DFT results

1. Th₅Be₄Ga₂Ge₂Si₃ in Cmcm, orthorhombic, (151) face: DFT (r2SCAN) surface energy γ 1.3 J m-2
2. Ba₂Gd₂Co₆B₆Br in I4/mmm, tetragonal: DFT (r2SCAN) formation energy per atom -0.6 eV atom⁻¹
3. ZrNb4Si2Sb in I4/mcm, neutral Nb vacancy: DFT (r2SCAN) change in total supercell magnetisation on introducing a vacancy 0.00 μ_B
4. Nb₂FeNiSi₂ in Pmc2₁, orthorhombic: DFT (r2SCAN) average vacancy-set energy 2.14 eV
5. AsP3S6 in P-1: HSE06+D3 magnetic moment per atom 0.0 Bohr magnetons per atom
6. orthorhombic perovskite cadmium titanate in Pnma, orthorhombic: DFT (r2SCAN) formation energy per atom -2.5 eV atom⁻¹ [lab value: CdTiO3 (phase not stated): formation enthalpy = -1231 kJ/mol, or -2.5513 eV/atom (298 K)]
7. Sr₄O₃F₂ in R3̄m, rhombohedral: hybrid DFT (HSE06) calculated direct band gap 5.50 eV, calculated E_g^SOC 5.37 eV
8. MgTi₄S₈ in F4̄3m, cubic: DFT (r2SCAN) ρ 3.02 g/cm^3, decomposition energy ΔE_d (compound minus competing phases) 23 meV/atom, cohesive energy (E_coh) 4.95 eV atom⁻¹, electronic density of states at the Fermi level N(E_F) 0.27 per eV per atom
9. 1T-VSe2 in P-3m1: r²SCAN+rVV10 (remark: the magnetic order is undecided) largest site-resolved magnetic moment 1.23 μ_B, μ_0M_s 0.20 T, magnitude of the spin polarization at the Fermi level 83 %, E(lowest non-FM order) − E(FM) 3 meV per magnetic atom
10. BaRu₂Si in Cmcm, orthorhombic: r²SCAN+rVV10 ρ 7.61 g/cm^3, decomposition energy ΔE_d (compound minus competing phases) 280 meV/atom, cohesive energy (E_coh) 5.27 eV atom⁻¹, electronic density of states at the Fermi level N(E_F) 0.72 per eV per atom
11. Ti16Ge8O47Te in P1: hybrid DFT (HSE06) formation energy per atom -2.6 eV atom⁻¹
12. ZnGaSnSb3 in Imm2: r²SCAN+rVV10 shear modulus μ 28 GPa, elastic modulus (E) 72 GPa
13. VO(AsO4) in Cc, (111) surface: DFT (r2SCAN) surface energy γ 0.6 J m-2
14. Li3Ca3Y3Mg17Zn3H in R3m, no spin: DFT (r2SCAN) formation energy per atom -0.1 eV atom⁻¹
15. ScNi₂ in Fd3̄m, cubic, (331) face, spin-restricted: DFT (r2SCAN) surface energy γ 2.1 J m-2
16. Y₅ZnSn₃ in P6₃/mcm, hexagonal: DFT (r2SCAN) average vacancy-set energy 1.19 eV